{"compound": "Y₆RhAg₅", "space_group": "Cmmm, No. 65", "method": "DFT-r2SCAN", "reflectance (λ = 450 nm) [%]": 34, "reflectance (λ = 550 nm) [%]": 40, "reflectance (λ = 633 nm) [%]": 50, "reflectance (λ = 650 nm) [%]": 52}
{"compound": "Ta₃Zn₂N", "space_group": "P4₁32, No. 213", "method": "DFT-r2SCAN", "formation energy per atom [eV per atom]": -0.6}